Calculated properties

Compound	Space group	Case	Functional	Remark	Quadrupole coupling eQVzz/h of ¹¹⁵In [MHz]	Net spin on the atom (in its Voronoi cell) [electrons]
bixbyite In2O3	Ia-3	Zn on In's site, charge 0, spin 1/2, on the In site with 6 O at a mean 2.19 Å, about C2 symmetry, nucleus: In with 6 O at 2.17 to 2.22 Å, 4.69 Å from the atom with the most spin, mean of 2 alike	PBEsol on HSE06 geometries	a lower, rearranged state exists	149	0.000
InGaZnO4	P2/m	Si on Ga's site next to Zn on Ga's site, Ga and Zn ordered in rows, charge +1, spin 1/2, about C1 symmetry, nucleus: In with 6 O at 2.16 to 2.23 Å, 4.63 Å from the atom with the most spin	PBEsol on HSE06 geometries	-	179	0.000